tetragonal Al7Si [P4/mmm, No. 123], Hg-for-Si substitution, 1 in 8 by PBEsol → lattice constant a 5.667 Å, cell length c 3.990 Å, average distance from the impurity site to the 12 nearest atoms 2.884 Å, relative change in volume per atom 0.878 %
tetragonal CdO2Zn [P-4m2, No. 115], Al-for-Zn substitution, 1 in 8 by PBEsol → lattice constant a 3.334 Å, cell length c 4.918 Å, average distance from the impurity site to the 4 nearest atoms 1.800 Å, relative change in volume per atom -0.668 %